Simulation summary

Within PBEsol, ZnCdO₂ [P4/mmm] ((100) biaxial strain, ε = +3.6%) is found to have an electronic density of states near the Fermi level (within about 0.2 eV) of 0.087 states/eV per atom, an E_strain of 20.79 meV/atom and a direction-averaged in-plane stress σip (positive for tension) of 7.930 GPa.
Si₄CSn₃ [Pm] (+2.4% axial strain along [100] at fixed cross-section) was studied in r2SCAN, where its electronic density of states near the Fermi level (within about 0.2 eV) equals 0.199 states/eV per atom, its E_strain equals 5.002 meV/atom and its σ (uniaxial, tension positive) equals 3.026 GPa.
LiAuO [I4/mmm] was studied in MACE-MPA-0+D3(BJ) (machine-learned potential), where its V/N equals 13.1 Å^3/atom.
chalcopyrite NaPN₂ ((001) biaxial strain, ε = -0.8%) was studied in PBE, where its E_strain equals 0.892 meV/atom and its direction-averaged in-plane stress σip (positive for tension) equals -1.612 GPa.